Calculations on the cleavage of the Sc–N bond by aqueous OH⁻ in the ScF2(H2O)-NHSc(OH)2(H2O) cluster model of ScN (3 further explicit waters, etchant at 1 mol/L, hydrolysis) with r2SCAN-D4/SMD//B3LYP-D4 (remark: this method missed its lab check; the change with temperature is unreliable; the metal has fewer neighbors than in many solids, so may react far more easily than its film; the metal may hold too few waters; ωB97M-V's barriers on metals are below measured ones; forms with a further bridge, which can be much lower, were left out) yield a log10 of the per-bond transition state theory rate in s⁻¹ at 80 °C in 1 M etchant of 6.5.
With RPBE//r2SCAN+rVV10, we obtain for the etch step (*Si)2(*SiF)SiF → the surface without it + SiF2(g) (SiF2 leaving, with its neighbour's F; doped with As; As in place of a subsurface Si, two bonds from the site) on dimerized Si(100)-(2×1) with one terminal Si-F bond per dimer atom (1.18 nm² cell) (remark: r2SCAN+rVV10 missed its lab check on desorption; for the first to leave a perfect terrace; for very heavy doping, and the dopant's effect is uncertain by about 0.1 eV) an energy required to desorb the volatile reaction product of -0.11 eV.
Calculations on the gas-phase oxidative addition NbHCp2 + NH3 → NbH2(NH2)Cp2 with transition-state theory with Eckart tunneling on ωB97M-V//ωB97X-D3(BJ) (remark: this method missed its lab check on rates; needs a change of spin, so may be far slower; another path, which needs no crossing of spins, may set the rate; may be far slower at low pressure) yield a log10 of the fraction of collisions leading to reaction at 100 °C (singlet path, high-pressure limit) of -13.2, a log10 of the fraction of collisions leading to reaction at 200 °C (singlet path, high-pressure limit) of -11.5, a log10 of the fraction of collisions leading to reaction at 300 °C (singlet path, high-pressure limit) of -10.4 and a log10 of the fraction of collisions leading to reaction at 400 °C (singlet path, high-pressure limit) of -9.5.
With r2SCAN+rVV10, we obtain for initially clean NiSi(010) (Pnma setting, b the shortest axis) after adsorption of 14.2 N/nm² (1.13 nm² cell) (remark: a rebuilt layer, which a real surface needn't reach; from a provisional projection; the starting surface has a lower form) a back-bond strength as mean ICOHP before modification, Ni–Si bonds that stay intact at surface Ni bonding to 1 added N of -1.92 eV and a mean ICOHP per intact Ni–Si back bond in the modified surface, surface Ni carrying 1 added N of -1.84 eV.